Computed values

DFT (PBEsol) run on Zr-Al compound ZrAl3 in C2/m, point defect Zr_Al^0 (site 3 of 3), 32-atom cell (remark: doubtful: it relaxed to a cell whose proportions differ from the given one's by over 8%) finished: electronic DOS in a window of about ±0.4 eV centered on the Fermi energy = 0.320 states/eV per atom
DFT (r2SCAN) run on kutnohorite MnCaC2O6 finished: maximum site-projected spin moment = 4.571 Bohr magnetons
DFT (PBEsol) run on Ti-Pd-Ni-Al compound TiPdNiAl in F-43m finished: atomic volume = 13.6 Å³/atom
DFT (r2SCAN) run on AgIn2AsS2 in I-4m2, Se substituting for As, 1 in 5 finished: calculated E_LUMO − E_HOMO = 0.000 eV
DFT (r2SCAN) run on Co3Ni2Ag in P-6m2, (11-20) surface, 5.1 Å film finished: calculated bandgap energy = 0.00 eV
DFT (r2SCAN) run on Sc5SiSe5 in C2/m finished: E_form = -1.76 eV/atom
OFR2 run on Ir3Rh2 in I4/mmm finished: electronic DOS in a window of about ±0.2 eV centered on the Fermi energy = 1.076 states/eV per atom
DFT (r2SCAN) run on yttrium gallium nitride (Y4Ga2N) in I4/mmm, (001) facet, 14.8 Å film finished: surface formation energy = 0.77 J/m^2